First-principles data

Q: What does PET-OMat-S (machine-learned potential) give for Ba2N2Cl (space group #15)?
A: The G_VRH is 19.79 GPa, the E_VRH is 49.65 GPa, the ν_VRH is 0.255, the isotropic aggregate V_P is 3.627 km s⁻¹, the polycrystalline shear wave velocity is 2.081 km s⁻¹ and the θ_D from elastic constants is 236.7 K.

Q: What does PET-MAD-S 1.6+D3(BJ) (machine-learned potential) give for Cd2MgCaSe4 (space group P2/m)?
A: The G_VRH is 33.59 GPa, the E_VRH is 86.01 GPa, the ν_VRH is 0.280, the isotropic aggregate V_P is 4.458 km s⁻¹, the polycrystalline shear wave velocity is 2.463 km s⁻¹ and the θ_D from elastic constants is 288.6 K.

Task: estimate the MACE-MPA-0 (machine-learned potential) result for Pd6Ge2S (space group P-62m) (remark: doubtful: it relaxed to a cell whose proportions differ from the given one's by over 8%).
Answer: G_VRH 21.54 GPa, E_VRH 61.32 GPa, C11 180.4 GPa, C12 145.4 GPa, C13 128.8 GPa and C33 123.7 GPa

Task: estimate the MACE-MPA-0 (machine-learned potential) result for Ti2CoAl8 (space group #123).
Answer: G_VRH 71.87 GPa, E_VRH 178.8 GPa, C11 195.4 GPa, C12 69.90 GPa, C13 78.82 GPa and C33 202.3 GPa

Q: What does PET-OMat-S (machine-learned potential) give for LaRuC2 (space group #38)?
A: The G_VRH is 35.43 GPa, the E_VRH is 97.73 GPa, the ν_VRH is 0.379, the isotropic aggregate V_P is 5.041 km s⁻¹, the polycrystalline shear wave velocity is 2.223 km s⁻¹ and the θ_D from elastic constants is 301.0 K.

Task: estimate the SevenNet-l3i5 (machine-learned potential) result for RbOsF6 (space group R-3m).
Answer: G_VRH 7.69 GPa, E_VRH 20.45 GPa, C11 34.09 GPa, C12 17.54 GPa, C13 10.93 GPa and C33 33.22 GPa

Task: estimate the PET-OMat-S (machine-learned potential) result for WIr2Ga (space group P4/mmm).
Answer: G_VRH 114.9 GPa, E_VRH 299.5 GPa, C11 491.8 GPa, C12 127.0 GPa, C13 176.0 GPa and C33 356.2 GPa

Q: What does PET-MAD-S 1.6 (machine-learned potential) give for Na2AgF3 (space group #71)?
A: The G_VRH is 20.88 GPa, the E_VRH is 55.72 GPa, the ν_VRH is 0.334, the isotropic aggregate V_P is 4.358 km s⁻¹, the polycrystalline shear wave velocity is 2.175 km s⁻¹ and the θ_D from elastic constants is 307.2 K.

Q: What does PET-OMat-S (machine-learned potential) give for Y4SiGeS2 (space group #119)?
A: The G_VRH is 48.17 GPa, the E_VRH is 118.3 GPa, the C11 is 174.8 GPa, the C12 is 24.17 GPa, the C13 is 21.28 GPa and the C33 is 170.2 GPa.

Q: What does SevenNet-l3i5 (machine-learned potential) give for Ag8SnGe3 (space group P1)?
A: The G_VRH is 6.54 GPa, the E_VRH is 19.08 GPa, the Γ-point frequency of the computational cell's topmost phonon branch is 128.2 cm⁻¹, the energy of mixing ΔE_mix (reference states: Ag2Sn and Ag2Ge, both in space group C2/m) is 0.450 meV/atom, the ν_VRH is 0.460 and the isotropic aggregate V_P is 3.154 km s⁻¹.

Task: estimate the PET-OMAD-S+D3(BJ) (machine-learned potential) result for ordered CdS0.6Te0.4 (space group #119).
Answer: G_VRH 14.28 GPa, E_VRH 39.48 GPa, C11 82.61 GPa, C12 37.10 GPa, C13 50.23 GPa and C33 62.06 GPa

Q: What does PET-MAD-S 1.6 (machine-learned potential) give for Ra2YMoO6 (space group #225)?
A: The G_VRH is 62.63 GPa, the E_VRH is 159.7 GPa, the C11 is 226.1 GPa, the C12 is 64.53 GPa, the C44 is 52.78 GPa and the ν_VRH is 0.275.

Q: What does DFT-PBEsol give for K2CdHgSb2 (space group #187)?
A: The G_VRH is 14.86 GPa, the E_VRH is 36.87 GPa, the C11 is 76.19 GPa, the C12 is 32.52 GPa, the C13 is 7.72 GPa and the C33 is 20.18 GPa.

Task: estimate the PET-OMat-S (machine-learned potential) result for PbSi3Ge4 (space group #156).
Answer: G_VRH 32.13 GPa, E_VRH 81.15 GPa, C11 98.63 GPa, C12 31.46 GPa, C13 36.54 GPa and C33 107.7 GPa

Q: What does PET-OMAD-S (machine-learned potential) give for CuGaSn (space group #216)?
A: The G_VRH is 15.45 GPa, the E_VRH is 43.29 GPa, the C11 is 103.3 GPa, the C12 is 57.80 GPa, the C44 is 11.86 GPa and the ν_VRH is 0.401.

Task: estimate the DFT-PBEsol result for LiPbSb (space group #129).
Answer: G_VRH 27.58 GPa, E_VRH 67.74 GPa, C11 79.98 GPa, C12 29.65 GPa and C13 22.11 GPa

Task: estimate the DFT-PBEsol result for AlP (space group P42/mnm).
Answer: G_VRH 28.16 GPa, E_VRH 75.53 GPa, C11 96.41 GPa, C12 70.80 GPa and C13 56.93 GPa

Task: estimate the MACE-MPA-0 (machine-learned potential) result for Y5LiS8 (space group I-4).
Answer: G_VRH 34.06 GPa, E_VRH 88.57 GPa, C11 135.9 GPa, C12 35.61 GPa, C13 43.45 GPa and C33 149.8 GPa

Q: What does DFT-PBEsol give for Al2Se2Te (space group #109)?
A: The G_VRH is 16.71 GPa, the E_VRH is 40.65 GPa, the C11 is 55.41 GPa, the C12 is 10.64 GPa and the C13 is 11.19 GPa.

Q: What does optPBE-vdW give for BaPtF6 (space group #166)?
A: The G_VRH is 23.39 GPa, the E_VRH is 61.40 GPa, the C11 is 84.47 GPa, the C12 is 39.57 GPa and the C13 is 32.54 GPa.

Task: estimate the PET-OMat-S (machine-learned potential) result for RbLi2BiCl6 (space group #148).
Answer: G_VRH 6.23 GPa, E_VRH 16.21 GPa, C11 27.91 GPa, C12 10.30 GPa, C13 7.15 GPa and C33 19.69 GPa

Task: estimate the PET-OMAD-S (machine-learned potential) result for LiGeP (space group R3m).
Answer: G_VRH 29.83 GPa, E_VRH 73.16 GPa, C11 117.7 GPa, C12 26.98 GPa, C13 22.88 GPa and C33 51.55 GPa

Task: estimate the SevenNet-0 (machine-learned potential) result for AgZn2InSe4 (space group #121).
Answer: G_VRH 14.06 GPa, E_VRH 38.42 GPa, C11 59.98 GPa, C12 42.11 GPa, C13 41.92 GPa and C33 60.40 GPa

Task: estimate the MACE-MPA-0 (machine-learned potential) result for HfCu4Au (space group #216).
Answer: G_VRH 64.60 GPa, E_VRH 169.7 GPa, C11 230.3 GPa, C12 112.6 GPa, C44 68.73 GPa and ν_VRH 0.314

Q: What does PET-OMAD-S (machine-learned potential) give for W2TaNbC4 (space group Pmmm)?
A: The G_VRH is 143.2 GPa, the E_VRH is 374.5 GPa, the ν_VRH is 0.308, the isotropic aggregate V_P is 6.187 km s⁻¹, the polycrystalline shear wave velocity is 3.260 km s⁻¹ and the θ_D from elastic constants is 493.6 K.

Task: estimate the SevenNet-l3i5 (machine-learned potential) result for TaRuIrCu (space group #47) (remark: doubtful: it relaxed to a cell whose proportions differ from the given one's by over 8%).
Answer: G_VRH 66.24 GPa, E_VRH 183.9 GPa, ν_VRH 0.388, isotropic aggregate V_P 4.883 km s⁻¹, polycrystalline shear wave velocity 2.087 km s⁻¹ and θ_D from elastic constants 286.8 K

Q: What does PET-OMat-S (machine-learned potential) give for LiScAuAl (space group #216)?
A: The G_VRH is 54.04 GPa, the E_VRH is 135.5 GPa, the C11 is 135.6 GPa, the C12 is 69.73 GPa, the C44 is 75.35 GPa and the ν_VRH is 0.254.

Task: estimate the SevenNet-l3i5 (machine-learned potential) result for Ga4GeO4 (space group #82).
Answer: G_VRH 21.57 GPa, E_VRH 58.36 GPa, C11 76.49 GPa, C12 50.21 GPa, C13 63.02 GPa and C33 112.5 GPa

Task: estimate the MACE-MPA-0 (machine-learned potential) result for WMo3C4 (space group Pmm2).
Answer: G_VRH 172.9 GPa, E_VRH 452.2 GPa, ν_VRH 0.308, isotropic aggregate V_P 7.704 km s⁻¹, polycrystalline shear wave velocity 4.061 km s⁻¹ and θ_D from elastic constants 621.5 K

Q: What does rev-vdW-DF2 give for KTlGeCl5Br (space group Imm2)?
A: The G_VRH is 10.00 GPa, the E_VRH is 25.53 GPa, the ν_VRH is 0.276, the isotropic aggregate V_P is 2.862 km s⁻¹ and the polycrystalline shear wave velocity is 1.592 km s⁻¹.

Task: estimate the PET-OMat-S (machine-learned potential) result for CuBiZrS4 (space group #74).
Answer: G_VRH 30.08 GPa, E_VRH 78.06 GPa, ν_VRH 0.297, isotropic aggregate V_P 4.498 km s⁻¹, polycrystalline shear wave velocity 2.415 km s⁻¹ and θ_D from elastic constants 283.9 K

Task: estimate the SevenNet-0 (machine-learned potential) result for Ta2Nb4C3 (space group #156).
Answer: G_VRH 64.54 GPa, E_VRH 176.8 GPa, C11 334.5 GPa, C12 159.7 GPa, C13 174.6 GPa and C33 354.8 GPa